DFT results

When a free-standing (100) nanofilm (thickness 0.79 nm) of PtAl2 in Fm-3m (5 atomic layers thick, Al-terminated top and bottom, current in the [001] direction at 300 K) is calculated with RPBE on rescaled r2SCAN geometries (remark: not checked against measurements), the ballistic conductance per unit width for a Fermi level shift of -0.2 eV is 7.95 G₀/nm, the ballistic conductance per unit width for a Fermi level shift of -0.1 eV is 8.49 G₀/nm, the ballistic conductance per unit width for a Fermi level shift of +0.1 eV is 8.83 G₀/nm and the ballistic conductance per unit width for a Fermi level shift of +0.2 eV is 8.71 G₀/nm. We ran r²SCAN on a free-standing (10-11) nanofilm (thickness 0.78 nm) of TaSi2 in P6_222 (20 atomic layers, symmetric Si termination, as-cut d_12 = 0.67 Å to the subsurface Si layer, T = 300 K, I ∥ [11-2-3]) (remark: not checked against measurements) and found that its ballistic conductance per unit width for a Fermi level shift of -0.2 eV is 1.60 G₀/nm, its ballistic conductance per unit width for a Fermi level shift of -0.1 eV is 1.57 G₀/nm, its ballistic conductance per unit width for a Fermi level shift of +0.1 eV is 2.36 G₀/nm and its ballistic conductance per unit width for a Fermi level shift of +0.2 eV is 3.46 G₀/nm. When a free-standing 1.9 nm thick (10-11) film of Re in P63/mmc (18 atomic layers, both faces Re-terminated and cut 0.35 Å above the next layer, 300 K, current along [1-210]) is calculated with PBEsol on rescaled r2SCAN geometries (remark: not checked against measurements), the Sharvin conductance per unit width is 23.9 G₀/nm, the ballistic electrical conductance divided by cross-section area is 0.981 ×10¹⁵ S/m², the ratio of ballistic conductance per cross-sectional area to that of the bulk is 0.848 and the σ/σ_bulk in the constant relaxation time approximation with τ = τ_bulk is 0.634. When a free-standing (111) nanofilm (thickness 1.12 nm) of OsAl in Pm-3m (13 atomic layers thick, Al-terminated top and bottom, current in the [1-21] direction at 300 K) is calculated with r²SCAN (remark: not checked against measurements), the Sharvin conductance per unit width is 11.3 G₀/nm, the ballistic electrical conductance divided by cross-section area is 0.777 ×10¹⁵ S/m², the ratio of ballistic conductance per cross-sectional area to that of the bulk is 0.569 and the σ/σ_bulk in the constant relaxation time approximation with τ = τ_bulk is 0.300. We ran RPBE on rescaled r2SCAN geometries on a free-standing 1.89 nm thick (001) film of Pt2Si in I4/mmm (13 atomic layers, both faces Si-terminated, 300 K, current along [110]) (remark: not checked against measurements) and found that its Sharvin conductance per unit width is 10.8 G₀/nm, its ballistic electrical conductance divided by cross-section area is 0.437 ×10¹⁵ S/m², its ratio of ballistic conductance per cross-sectional area to that of the bulk is 0.820 and its σ/σ_bulk in the constant relaxation time approximation with τ = τ_bulk is 0.540. We ran r²SCAN on a free-standing (100) nanofilm (thickness 1.28 nm) of NiSi in Pnma (conduction along [001] at 300 K, slab of 20 atomic layers cleaved to leave Si 0.87 Å above the underlying Ni plane on each face, ordered array of 5.4 H adatoms per nm² on the upper face) (remark: not checked against measurements) and found that its ballistic conductance per unit width for a Fermi level shift of -0.2 eV is 5.49 G₀/nm, its ballistic conductance per unit width for a Fermi level shift of -0.1 eV is 5.43 G₀/nm, its ballistic conductance per unit width for a Fermi level shift of +0.1 eV is 5.06 G₀/nm and its ballistic conductance per unit width for a Fermi level shift of +0.2 eV is 6.61 G₀/nm. When a free-standing (111) nanofilm (thickness 0.65 nm) of Al2Sc in Fd-3m (5 atomic layers thick, terminated on each side by Al 1.64 Å above the next Sc plane before relaxation, current in the [10-1] direction at 300 K) is calculated with RPBE on rescaled r2SCAN geometries (remark: not checked against measurements; very sensitive to the Fermi level), the ballistic conductance per unit width for a Fermi level shift of -0.2 eV is 5.47 G₀/nm, the ballistic conductance per unit width for a Fermi level shift of -0.1 eV is 5.98 G₀/nm, the ballistic conductance per unit width for a Fermi level shift of +0.1 eV is 2.64 G₀/nm and the ballistic conductance per unit width for a Fermi level shift of +0.2 eV is 2.66 G₀/nm. We ran r²SCAN on a free-standing (100) nanofilm (thickness 3.08 nm) of TaN in Fm-3m (14-layer slab at 300 K, current in the [001] direction) (remark: not checked against measurements; partly reconstructed from the ideal cut) and found that its ballistic conductance per unit width for a Fermi level shift of -0.2 eV is 48.5 G₀/nm, its ballistic conductance per unit width for a Fermi level shift of -0.1 eV is 50.3 G₀/nm, its ballistic conductance per unit width for a Fermi level shift of +0.1 eV is 51.2 G₀/nm and its ballistic conductance per unit width for a Fermi level shift of +0.2 eV is 50.7 G₀/nm.